Computed values

BEEF-vdW on rescaled rev-vdW-DF2 geometries run on subsurface Cl_i in Rh(111), 1.8 × 10¹⁴ Cl atoms/cm², most stable position in the 2.15–4.3 Å depth range (remark: the same calculation in rev-vdW-DF2 missed its lab check on pure metals; metastable, as a structure with a displaced host atom lies over 1 eV lower) finished: chlorine incorporation energy for μ_Cl = E(HCl) − ½ E(H2) (gas-phase references, negative if exothermic) = 6.07 eV, ΔE relative to on-surface Cl = 7.16 eV